Crystal	Symmetry	Theory	Result
X2-scandium oxyorthosilicate	C2/c	r²SCAN	electron Frohlich coupling 5.88; mean longitudinal polar phonon 76 meV
SrB2S4	P2_1/c	r²SCAN	electron Frohlich coupling 2.89; electron polaron binding 80 meV; electron polaron mass 2.4 m_e; hole Frohlich coupling 3.17; hole polaron binding 88 meV; mean longitudinal polar phonon 27 meV
Mg2Al2Te2S3	P-3m1	r²SCAN+rVV10 and r²SCAN	electron Frohlich coupling 1.01; electron polaron binding 39 meV; electron polaron mass 0.42 m_e; mean longitudinal polar phonon 38 meV
ScInSnF6	P3m1	r²SCAN+rVV10 and r²SCAN	electron Frohlich coupling 5.88; hole Frohlich coupling 13.0; mean longitudinal polar phonon 32 meV